DFT results

| Crystal | Space group | Method | Result |
|---|---|---|---|
| MgLu2Zn | P4/mmm | MACE-MPA-0 (machine-learned potential) | average volume per atom 23.7 Å³/atom |
| Y3Pd2Al | P4/mmm | DFT (PBEsol) | elastic constant C33 104.7 GPa; elastic constant C44 39.42 GPa; directionally averaged bare plasma frequency 4.361 eV; intraband plasma frequency ωp (E ∥ ab) 4.503 eV; Drude plasma frequency for light polarized along c 4.061 eV; orientationally averaged ρλ figure of merit 13.78 10⁻¹⁶ Ω m² |